Simulation summary

At the a collision-limit estimate on r²SCAN-D4//PBE0-D3(BJ) with Lindemann falloff level, the gas-phase reaction WOI2 → WI2 + O (remark: not checked against measurements) shows a log10 of the upper-bound first-order rate constant (s⁻¹) at 300 °C under 100 Pa of N2 of -52.7.
At the HSE06 hybrid DFT level, an O vacancy in amorphous In-Ga-Zn oxide (In:Ga:Zn = 2:1:3) (162-atom sample no. 3, Fermi level at the conduction band minimum, against ½O2) (remark: a learned potential made the glass; not checked against measurements; a lower path may be missing) shows a formation energy of the most stable site plus percolation barrier for migration, charge +2 of 2.83 eV.
At the HSE06 (partly with r²SCAN force constants) + T-matrix and Boltzmann transport level, substitutional C on the Ga site in β-Ga2O3 (C2/m) (average over crystal directions, C relaxed away from the tetrahedral Ga position, charge state +1, 1 × 10²⁰ defects per cm³, phonon–carrier scattering not included) (remark: the same calculation in r2SCAN missed its lab check on dopants that give free carriers; the defect's scattering is probably a little low) shows a LTC at 300 K with the defect modelled solely by changes in interatomic force constants of 12.9 W/m-K.
At the LC-ωPBE-D3(BJ)/SMD//B3LYP-D4 level, Ga-As bond oxidation in an aqueous medium with H2O2 as the oxidizing agent (GaAs represented by a Ga(OH)2(H2O)-AsH2 cluster) (stepwise oxidation mechanism, 3 additional explicit waters, etchant concentration 1 mol/L) (remark: this method missed its lab check; the change with temperature is unreliable; B3LYP-D4 and ωB97M-V disagree, so the saddle may be misplaced; the metal has fewer neighbors than in many solids, so may react far more easily than its film; the metal may hold too few waters; ωB97M-V's barriers on metals are below measured ones) shows a decadic logarithm of the Eyring–Polanyi rate per bond in s⁻¹ at 80 °C with etchant at 1 mol dm⁻³ of -8.4.